Simulation summary

crystal & system & functional & Br 4p AO contribution to the ionized MO (vertical ionization) [%] & Cl 3p AO contribution to the ionized MO (vertical ionization) [%] & RMS radius of the orbital vacated by vertical ionization [Å] \\
\hline
gaseous GeCl3Br & name: bromotrichlorogermane & ωB97M-V//ωB97X-D3(BJ) & 85 & 14 & 1.7 \\